alpha-La2W2O9, Pb-on-La substitution (site 2 of 2), substituted fraction x = 1/4; PBEsol; substitution energy 7.93 eV
Y2Pt5Si2 [P4/mmm], Ti substituting for Y (12-fold site), 1 in 8; r²SCAN; density of states within about 0.4 eV of the Fermi energy 0.398 states/eV per atom
D024 TiPt3, Cd-on-Pt substitution (site 2 of 2), 8.33% Cd-doped; PBEsol; density of states within about 0.4 eV of the Fermi energy 0.675 states/eV per atom
trigonal RbLiHgF6 [No. 149]; PET-MAD-S 1.6 (machine-learned potential); B0 27 GPa
tetragonal Mo3Cr4 (110) surface [No. 139], t_film = 8.4 Å; PET-OMat-S (machine-learned potential); specific surface energy 2.79 J m⁻²
monoclinic Ta5Nb2MoC8 [No. 6]; PET-OMAD-S (machine-learned potential); VRH shear modulus G 135.0 GPa; isotropic Young's modulus in the Voigt–Reuss–Hill (VRH) scheme 347.7 GPa; highest Γ-point phonon frequency of the simulation cell 658.0 1/cm; mixing energy relative to Ta3NbC4 and NbMo3C4 in the Fmm2 structure -6.121 meV/atom; ν (Hill average) 0.288; isotropic aggregate VP 6.163 km s⁻¹
CsRb3Cd2Sn2 [Pm], neutral Sn vacancy (8-fold site), 32-atom cell; HSE06; largest on-site spin moment 0.000 Bohr magnetons
orthorhombic LaIrIn4 [No. 51]; r²SCAN; unit cell dimension a 8.459 Å; lattice parameter b 4.465 Å; cell parameter along the c axis 7.497 Å; density ρ 9.269 g/cm³; mean nearest-neighbour distance 2.824 Å; minimum interatomic distance 2.620 Å
rhombohedral Ca2RuZn3 [No. 166]; SG4; density of states within about 0.4 eV of the Fermi energy 0.513 states/eV per atom
rhombohedral Cs3Ag3AsP [No. 160]; PET-OMat-S+D3(BJ) (machine-learned potential); polycrystalline transverse sound velocity 1.039 km s⁻¹; Debye temperature from elastic wave velocities 110.0 K
orthorhombic Y4Au3Al [No. 25], Cd-on-Au substitution (site 1 of 3), substituted fraction x = 1/12; r²SCAN; substitution energy 1.24 eV
tetragonal CoNi5Ga2 [No. 139]; PBEsol+DMFT; largest lasting magnetic moment of any d shell in the paramagnetic regime 0.922 Bohr magnetons; largest instantaneous d-electron local moment 1.579 Bohr magnetons; m*/m_band 2.118
tetragonal ZrAg2 (100) surface [No. 139], t_film = 8.8 Å; r²SCAN; mean nearest-neighbour distance 2.849 Å; film thickness t from the outermost nuclear positions 7.116 Å; minimum interatomic distance 2.813 Å
orthorhombic La2PtAs (001) surface [No. 63], t_film = 8.7 Å; SevenNet-l3i5 (machine-learned potential); specific surface energy 0.84 J m⁻²
Pd3TlH [Pm-3m]; SCAN; density of states within about 0.4 eV of the Fermi energy 0.138 states/eV per atom
orthorhombic Rh2InP [No. 59], neutral Rh-on-In antisite defect, pure-element reservoirs, 32-atom supercell; optPBE-vdW (remark: doubtful: it includes the strain energy of another functional's geometry); ΔEf 1.86 eV